First-principles data

Task: estimate the PBE+D3(BJ) result for ordered Mg0.5Cd0.5S (No. 166) (under 8 GPa).
Answer: volume 17.1 Å³ per atom

Q: What does DFT-PBEsol give for InC (No. 194)?
A: The volume is 15.9 Å³ per atom.

Q: What does GFN1-xTB (tight binding) give for TaW3S8 (No. 187)?
A: The density of states within about 0.4 eV of the Fermi level is 0.255 states/eV per atom, the shear modulus (Hill average) is 30.00 GPa, the Young's modulus (Hill average) is 77.52 GPa, the elastic constant C11 is 190.8 GPa, the elastic constant C12 is 42.81 GPa and the elastic constant C13 is 14.31 GPa.

Q: What does MACE-MPA-0 (machine-learned potential) give for Mn2Pd3Ni3 (No. 115) (remark: without LO-TO splitting)?
A: The highest zone-center phonon is 230 cm⁻¹.

Task: estimate the DFT-PBEsol result for Ta3NbCN3 (No. 8) (under 6 GPa).
Answer: volume 12.7 Å³ per atom

Q: What does MACE-MPA-0 (machine-learned potential) give for 4H-ZnS (P63mc)?
A: The energy relative to the P3m1 structure is 1.30 meV/atom.

Q: What does DFT-r2SCAN give for FePb2TaSe6 (Fm-3m)?
A: The density of states within about 0.2 eV of the Fermi level is 0.429 states/eV per atom, the spin polarisation near the Fermi level is -54.72 % and the largest spin moment on one atom is 3.565 μB.

Q: What does DFT-r2SCAN give for Sc5In2N7 (No. 12) (remark: doubtful)?
A: The hole mass (harmonic mean over directions) is 0.655 m_e.